According to r2SCAN, Li$_{2}$PdSb$_{2}$ (No. 14) has a heat of formation of -0.56 eV per atom.
According to r2SCAN+rVV10, FrTlY2Te4 (P2/m) has a heat of formation of -1.41 eV per atom.
At the r2SCAN+rVV10 level, Sr2Cr3As2O2 (I4/mmm) shows a heat of formation of -1.59 eV per atom.
According to PBE, Cu3Au-type Ni$_{3}$Pt has a heat of formation of -0.07 eV per atom.
At the r2SCAN+rVV10 level, rubidium telluride (Rb$_{2}$Te) (No. 189) shows a heat of formation of -1.20 eV per atom.
According to r2SCAN, CsFeVSe$_{4}$ (No. 82) has a heat of formation of -0.90 eV per atom.
According to HSE06, K2NaLuF6 (I4/m) has a heat of formation of -3.43 eV per atom.
At the r2SCAN level, TiWOs$_{2}$B$_{2}$ (No. 189) (spin polarisation off) shows a heat of formation of -0.57 eV per atom.
At the r2SCAN+rVV10 level, BaPb$_{6}$Ti$_{7}$O$_{21}$ (No. 99) shows a heat of formation of -2.72 eV per atom.
According to HSE06, SiPN$_{3}$ (No. 9) has a heat of formation of -0.74 eV per atom.
According to r2SCAN, RbAuF2 (P4/mmm) has a heat of formation of -1.86 eV per atom.
At the r2SCAN level, Cd$_{2}$(CN$_{2}$)Br$_{2}$ (No. 12) shows a heat of formation of -0.42 eV per atom.
At the r2SCAN level, NbVMo$_{2}$B$_{4}$ (No. 38) shows a heat of formation of -0.70 eV per atom.
According to r2SCAN+rVV10, thallium magnesium chloride (TlMgCl$_{3}$) (No. 63) has a heat of formation of -1.84 eV per atom.
At the r2SCAN+rVV10 level, LiPbF$_{3}$ (No. 186) shows a heat of formation of -2.82 eV per atom.
At the r2SCAN level, RbAgHgF6 (F-43m) shows a heat of formation of -1.74 eV per atom.